DFT results

crystal  system  theory  Cr–ligand Wiberg bond order (O donor)  lowest Cr–OH2 Wiberg bond index  largest Cr–O(water) Wiberg bond index
[Cr(H$_3$SiO$_4$)(H$_2$O)$_5$]2+ cation in aqueous media  octahedral, quartet, ligand bound by 1 O, protonated at O ×3; ligand, in any protonation state: silicate  ωB97M-V/SMD//B3LYP-D4 with no outer waters  0.60  0.29  0.35
[Cr(HO$_2$)$_2$(H$_2$O)$_4$]+ in water  octahedral, quartet, ligand bound by 2 O, protonated at O ×2; ligand, in any protonation state: peroxide  ωB97M-V/SMD//B3LYP-D4 with no outer waters  0.59  0.26  0.31